In experiments on CsVBr3 (P63/mmc), the ordered moment is 1.87 μB (CsNiCl3 type, for V, neutron diffraction). CsVBr₃ (cesium vanadium bromide) (P6₃/mmc) was studied in r²SCAN+rVV10, where its max. atomic spin moment m_s equals 2.633 μ_B.
perovskite KVF3 (Pm-3m) was studied in DFT-PBE (remark: not the ground state), where its max. atomic spin moment m_s equals 2.234 μ_B.
TiF₂ (titanium difluoride) (Fm-3m) was studied in DFT-PBEsol (remark: doubtful), where its max. atomic spin moment m_s equals 1.685 μ_B.